First-principles data

amorphous Si3N4 surface with 4.3 NH2 nm⁻² and 4.3 NH nm⁻², octylphosphonic acid adsorbed, 2.33 nm² cell; rev-vdW-DF2//r2SCAN+rVV10 (remark: not checked against measurements; one patch of a glass that a learned potential made; the slab has a lower form); adsorption energy of the intact molecule, negative when bound: -1.73 eV